rev-vdW-DF2 run on P/Nb(110), 1.6 P/nm², most stable site finished: frozen-host frequency of the lowest-lying of the three vibrational modes of the phosphorus atom = 132 1/cm, vibrational wavenumber of P in the frozen host (intermediate mode of three) = 267 1/cm, ν_max(P) (highest of 3 modes, fixed host) = 299 1/cm